Computed values

With PET-OMat-S (machine-learned potential), we obtain for In$_5$PAs$_4$ in I$\bar{4}$ a ΔH$_f$ of -0.23 eV atom⁻¹.

Calculations on a two-dimensional structure of SnSb$_2$Se$_2$Te$_2$ in R3m (1 monolayer) with LDA+SOC (remark: doubtful: it includes the strain energy of another functional's geometry) yield a ΔH$_f$ of -0.17 eV atom⁻¹.